DFT results

Sn_Si in beta-trisilicon tetranitride (charge -1, spin 1/2, about Cs symmetry, nucleus: N with 2 Si at 1.68 Å and 1 Sn at 2.03 Å, 2.03 Å from the atom with the most spin) was studied in r²SCAN on HSE06 geometries (remark: this charge is never the stable one), where its ¹⁴N nuclear quadrupole coupling constant equals -1.75 MHz and its net unpaired spin inside the atomic Voronoi polyhedron equals 0.166 electrons.
Within transition-state theory on rev-vdW-DF2//r²SCAN+rVV10, the reaction [C5H7N2]* + Ru(tmm)(CO)3 → [C5H7N2]Ru(tmm)(CO)2* + CO (Ru(tmm)(CO)3 = tricarbonyl(trimethylenemethane)ruthenium) at a full inhibitor layer of 1,3-dimethylimidazol-2-ylidene (bound by IMe → C5H7N2* + ½ H2; 3.8 per nm²), less one molecule per cell, on bare Ru(0001) slab (10 Pa gas pressure, 1.57 nm² cell) (remark: not checked against measurements; from a constrained structure, not a true saddle; the product can fall back, so it assumes a further step that takes 1 s; the top may be a constrained point on the way into the layer; with estimated vibrations) is found to have a log10 of the net turnover frequency in s⁻¹ at 150 °C, neglecting competing reactions of -17.4, a log10 of the net turnover frequency in s⁻¹ at 250 °C, neglecting competing reactions of -14.7 and a log10 of the net turnover frequency in s⁻¹ at 350 °C, neglecting competing reactions of -12.3.
Within rev-vdW-DF2//r²SCAN+rVV10, the reaction [C4H12NSi]H* + HfCl4 → [C4H12NSi]HfCl3* + HCl at a full inhibitor layer of bis(dimethylamino)dimethylsilane (bound by SiMe2(NMe2)2 + 2 H* → SiC4H13N* + C2H7N; 2.0 per nm²) on amorphous WO3 with 4.1 OH per nm² (a model of tungsten's native oxide) (1.46 nm² cell) (remark: not checked against measurements; a product has no bond to the surface, and might desorb; one patch of a glass that a learned potential made; other bonds change too; the reference layer relaxed to a lower form) is found to have an overall reaction energy, separated reactants to separated products of 0.41 eV.
a free-standing Hf0.5Zr0.5O2 slab (parent phase: tetragonal P42/nmc, orientation: (110), cation layers: 6) (indexing cell: 3.6 × 3.6 × 5.2 Å, cation order: alternating Hf/Zr planes, HCl coverage: 2 per 26 Å² cell on each face) was studied in r²SCAN+rVV10 (remark: not checked against measurements; it may have no barrier to the lower form; only metastable), where its cation interlayer distance d_1,2, counted from the surface and averaged over the two sides of the slab equals 2.508 angstrom, its cation interlayer distance d_2,3, counted from the surface and averaged over the two sides of the slab equals 2.558 angstrom and its cation interlayer distance d_3,4, counted from the surface and averaged over the two sides of the slab equals 2.536 angstrom.